rMS-RPBEl run on Pb4ZnCdSn2Te8 (I4/mmm, No. 139) (remark: doubtful) finished: density of states within about 0.4 eV of the Fermi level = 0.210 states/eV per atom
r2SCAN run on rock-salt HfN (Fm-3m), Co substituting for Hf, 1 in 16 (remark: doubtful: a missing or small moment may come from starting with too little spin, or none) finished: density of states within about 0.4 eV of the Fermi level = 0.429 states/eV per atom
r2SCAN run on Mg3ZrPd4 (P4/mmm, No. 123), point defect Pd_Mg× (8-fold site), supercell of 32 atoms finished: density of states within about 0.4 eV of the Fermi level = 0.497 states/eV per atom
MVS run on ScIr2In (P4/mmm, No. 123), point defect V_Sc×, supercell of 32 atoms finished: density of states within about 0.4 eV of the Fermi level = 0.345 states/eV per atom
LDA run on SrNiCuSi (P-6m2, No. 187) finished: density of states within about 0.4 eV of the Fermi level = 0.490 states/eV per atom
HSE06 run on Sn3Ge3Si2 (Pm, No. 6), point defect In_Sn (next to 3 Ge and 1 Sn), 1 out of 12 finished: density of states within about 0.4 eV of the Fermi level = 0.125 states/eV per atom
r2SCAN+rVV10+SOC run on Hf6MnSn2 (P-62m, No. 189), point defect V_Sn×, supercell of 27 atoms finished: density of states within about 0.4 eV of the Fermi level = 0.902 states/eV per atom
PBEsol run on FeIr6Ga5 (C2/m, No. 12), point defect Ni_Ir (next to 1 Fe and 7 Ga), 1 out of 12 finished: density of states within about 0.4 eV of the Fermi level = 0.548 states/eV per atom, spin polarisation near the Fermi level = -36.03 %, net spin moment of the cell = 7.324 μB, largest spin moment on one atom = 3.088 μB
LDA run on Au3CuSn4 (P-3m1, No. 164), point defect Sb_Sn (site 1 of 4), 1 out of 24 finished: density of states within about 0.4 eV of the Fermi level = 0.363 states/eV per atom
MS-B86bl run on MgYSn2 (P4/mmm, No. 123) finished: density of states within about 0.4 eV of the Fermi level = 0.489 states/eV per atom
LDA run on NbIr3 (Pm-3m, No. 221) finished: density of states within about 0.4 eV of the Fermi level = 0.439 states/eV per atom
PBEsol run on magnesium silicide (Pnma, No. 62), point defect Sn_Mg (12-fold site), 1 out of 16 finished: density of states within about 0.4 eV of the Fermi level = 0.248 states/eV per atom
vdW-DF3-opt1 run on 1T-silicon ditelluride (P-3m1, No. 164), point defect Cd_Si, 1 out of 9 (remark: doubtful) finished: density of states within about 0.4 eV of the Fermi level = 0.455 states/eV per atom
HISS run on Sr2CaPt4Ga3 (P-4m2, No. 115), point defect V_Pt× (site 1 of 3), supercell of 30 atoms finished: density of states within about 0.4 eV of the Fermi level = 0.375 states/eV per atom
r2SCAN run on MnFe3B4 (Pmm2, No. 25), point defect Cu_Fe (site 3 of 3), 1 out of 12 finished: density of states within about 0.4 eV of the Fermi level = 0.414 states/eV per atom, spin polarisation near the Fermi level = -32.99 %, net spin moment of the cell = 30.74 μB, largest spin moment on one atom = 2.459 μB
r2SCAN+SOC run on TaW2SnS8, Cl substituting for S (next to 3 W) in a sheet, 1 in 32 finished: density of states within about 0.4 eV of the Fermi level = 0.250 states/eV per atom